(110)-oriented Nowotny–Juza LiZnN surface, film thickness 10.4 Å
functional: RPBE+D3
ionization energy: 3.57 eV

(11-20)-oriented Ga1 N2 Sc1 surface [P3m1], film thickness 8.4 Å
functional: r2SCAN
average nearest-neighbour interatomic distance: 1.949 Å
separation of the film's two opposite outermost atomic planes: 6.962 Å
shortest interatomic distance: 1.858 Å